Simulation summary

r²SCAN+U linear response run on K3CoI5 in Pnma, transition: Néel finished: mean-field Néel temperature by linear response = 9.0 K, Curie-Weiss temperature by linear response = -9 K, magnon bandwidth by linear response = 2 meV, magnon speed by linear response = 1.3 km/s